{"formula": "monoclinic Ga2O3", "case": "Be_Ga-Ca_Ga associate, charge -1, spin 1/2, on the Ga site with 4 O at a mean 1.84 Å and the Ga site with 6 O at a mean 2.00 Å, about C1 symmetry, nucleus: Ga with 6 O at 1.92 to 2.08 Å, 4.0 Å from the atom with the most spin", "xc": "HSE06", "remark": "the isotropic part lacks core polarization", "⁶⁹Ga principal hyperfine coupling constant (smallest in magnitude) [MHz]": -9.30, "intermediate-magnitude principal value of the ⁶⁹Ga hyperfine tensor [MHz]": -11.1, "⁶⁹Ga A-tensor eigenvalue of largest magnitude [MHz]": -11.6}
{"formula": "nitrogen vacancy near the Al2O3/GaN(0001) interface", "case": "1.5 Å into the GaN from interface 1, the Ga face, (0001), of GaN against Al2O3", "xc": "HSE06", "remark": "one site in one model; a metastable level; the defect moves or rebonds away from this site; includes a wider rearrangement of the stack; a lower state of another sort isn't counted; this method missed its lab check", "(+3/+2) charge transition level above the VBM of GaN [eV]": 2.05}
{"formula": "2H-MoTe2 (P63/mmc) with Br on 1.56% of the Te sites (4.1×10²⁰ cm⁻³)", "case": "bulk layered crystal, periodic array of neutral dopants, at the undoped r2SCAN+rVV10 lattice, site symmetry 3m, no spin-orbit coupling", "xc": "TASK on r²SCAN+rVV10 geometries", "remark": "not checked against measurements; another form is close in energy, and other methods may prefer it", "Fermi energy measured from the bottom of the conduction band for rigid filling of the undoped host bands with as many electrons [eV]": 0.061, "rigid-band DOS at EF of the host at the same n-type carrier concentration [per eV per cm³]": 1.2e+22}
{"formula": "zinc blende GaN with Li on 12.5% of the cation sites and P on 12.5% of the cation sites", "case": "stress-free, one quasi-random Ga36Li6P6N48 cell", "xc": "PBEsol", "remark": "not checked against measurements", "cell length a [angstrom]": 4.443}